First-principles data

HfLa2O5 (Pnma); r²SCAN; mean Bader basin volume (La) 18.9 Å³; mean Bader basin volume (Hf) 10.5 Å³; mean Bader basin volume (O) 15.2 Å³
beta-MnB; r²SCAN; mean Bader basin volume (Mn) 8.9 Å³; mean Bader basin volume (B) 7.8 Å³
ZnVNb6 (I4/mmm); r²SCAN; mean Bader basin volume (Nb) 17.8 Å³; mean Bader basin volume (V) 14.1 Å³; mean Bader basin volume (Zn) 16.3 Å³
ZnRb4Sb2 (R-3m); r2SCAN+rVV10; mean Bader basin volume (Rb) 35.1 Å³; mean Bader basin volume (Zn) 31.3 Å³; mean Bader basin volume (Sb) 68.3 Å³
Sb2Se (P21/m); r2SCAN+rVV10; mean Bader basin volume (Sb) 28.3 Å³; mean Bader basin volume (Se) 31.2 Å³
Fr2Ti2O5 (C2/m); r2SCAN+U; mean Bader basin volume (Fr) 35.9 Å³; mean Bader basin volume (Ti) 7.8 Å³; mean Bader basin volume (O) 16.2 Å³
Ni2Fe7 (P-3m1); r²SCAN; mean Bader basin volume (Fe) 11.4 Å³; mean Bader basin volume (Ni) 12.3 Å³
Ir7Lu4Ge6 (Im-3m); r²SCAN; mean Bader basin volume (Lu) 12.9 Å³; mean Bader basin volume (Ir) 19.8 Å³; mean Bader basin volume (Ge) 15.5 Å³
InScRb2O4 (P-3m1); r²SCAN; mean Bader basin volume (Rb) 20.8 Å³; mean Bader basin volume (Sc) 8.9 Å³; mean Bader basin volume (In) 12.1 Å³; mean Bader basin volume (O) 14.4 Å³
FrPO2N2H4 (P43212); r²SCAN; mean Bader basin volume (Fr) 38.6 Å³; mean Bader basin volume (P) 3.2 Å³; mean Bader basin volume (O) 18.7 Å³; mean Bader basin volume (N) 17.1 Å³; mean Bader basin volume (H) 3.4 Å³
La2Pd3InSn4 (P-4m2); r²SCAN; mean Bader basin volume (La) 24.1 Å³; mean Bader basin volume (Pd) 23.2 Å³; mean Bader basin volume (In) 22.7 Å³; mean Bader basin volume (Sn) 24.0 Å³
Be22Mo (Fd-3m); r²SCAN; mean Bader basin volume (Mo) 29.3 Å³; mean Bader basin volume (Be) 5.1 Å³
Ba2FeGe2O7 (P-421m); r2SCAN+U; mean Bader basin volume (Ba) 25.2 Å³; mean Bader basin volume (Fe) 12.9 Å³; mean Bader basin volume (Ge) 8.4 Å³; mean Bader basin volume (O) 16.9 Å³
AuMn7N2 (P4/mmm); r²SCAN; mean Bader basin volume (Mn) 12.1 Å³; mean Bader basin volume (Au) 23.4 Å³; mean Bader basin volume (N) 9.8 Å³
Hf2NbRh (P4/mmm); r²SCAN; mean Bader basin volume (Hf) 15.4 Å³; mean Bader basin volume (Nb) 21.3 Å³; mean Bader basin volume (Rh) 21.9 Å³
RhMg3Y4 (P4/mmm); r²SCAN; mean Bader basin volume (Y) 21.2 Å³; mean Bader basin volume (Mg) 28.6 Å³; mean Bader basin volume (Rh) 33.6 Å³
Ir2La3 (P-3m1); r²SCAN; mean Bader basin volume (La) 23.8 Å³; mean Bader basin volume (Ir) 33.9 Å³
YPd9Bi2 (P4/mmm); r²SCAN; mean Bader basin volume (Y) 13.2 Å³; mean Bader basin volume (Pd) 17.3 Å³; mean Bader basin volume (Bi) 18.8 Å³
AgPdCa2 (P21/m); r²SCAN; mean Bader basin volume (Ca) 15.4 Å³; mean Bader basin volume (Pd) 35.2 Å³; mean Bader basin volume (Ag) 33.7 Å³
GaPd12La4 (Im-3m); r²SCAN; mean Bader basin volume (La) 19.1 Å³; mean Bader basin volume (Pd) 19.1 Å³; mean Bader basin volume (Ga) 13.1 Å³
Th2Zn17-type Zn17Sm2; r²SCAN; mean Bader basin volume (Sm) 19.3 Å³; mean Bader basin volume (Zn) 15.2 Å³
In3Ag2Ca (Immm); r²SCAN; mean Bader basin volume (Ca) 14.7 Å³; mean Bader basin volume (Ag) 24.6 Å³; mean Bader basin volume (In) 25.9 Å³
ZnBa2GeN (P21/m); r2SCAN+rVV10; mean Bader basin volume (Ba) 28.4 Å³; mean Bader basin volume (Zn) 19.3 Å³; mean Bader basin volume (Ge) 37.9 Å³; mean Bader basin volume (N) 17.9 Å³
CuIr2MgSc4 (R-3m); r²SCAN; mean Bader basin volume (Sc) 11.0 Å³; mean Bader basin volume (Mg) 6.8 Å³; mean Bader basin volume (Ir) 35.5 Å³; mean Bader basin volume (Cu) 18.8 Å³
MgZr2Rh (P4mm); r²SCAN; mean Bader basin volume (Mg) 7.1 Å³; mean Bader basin volume (Zr) 21.9 Å³; mean Bader basin volume (Rh) 27.8 Å³
In3SnTe4 (I4/mmm); r2SCAN+rVV10; mean Bader basin volume (In) 23.3 Å³; mean Bader basin volume (Sn) 24.9 Å³; mean Bader basin volume (Te) 36.7 Å³
In3HgBa (I4mm); r²SCAN; mean Bader basin volume (Ba) 29.7 Å³; mean Bader basin volume (Hg) 31.4 Å³; mean Bader basin volume (In) 28.7 Å³
CoMnZrSi2 (I-4m2); r²SCAN; mean Bader basin volume (Zr) 14.1 Å³; mean Bader basin volume (Mn) 11.6 Å³; mean Bader basin volume (Co) 13.2 Å³; mean Bader basin volume (Si) 16.5 Å³
C20H28N4NiO14 (P-1); r2SCAN+rVV10; mean Bader basin volume (N) 15.6 Å³; mean Bader basin volume (H) 3.4 Å³; mean Bader basin volume (Ni) 8.9 Å³; mean Bader basin volume (C) 8.8 Å³; mean Bader basin volume (O) 16.4 Å³
C8H26O4Pt2 (P-1); r2SCAN+rVV10; mean Bader basin volume (Pt) 14.6 Å³; mean Bader basin volume (H) 6.2 Å³; mean Bader basin volume (C) 9.8 Å³; mean Bader basin volume (O) 12.6 Å³
K3Ni2F7 (I4/mmm); r2SCAN+U; mean Bader basin volume (K) 18.2 Å³; mean Bader basin volume (Ni) 8.5 Å³; mean Bader basin volume (F) 13.9 Å³
BiLa3Te2 (Immm); r2SCAN+rVV10; mean Bader basin volume (La) 25.0 Å³; mean Bader basin volume (Bi) 46.0 Å³; mean Bader basin volume (Te) 43.4 Å³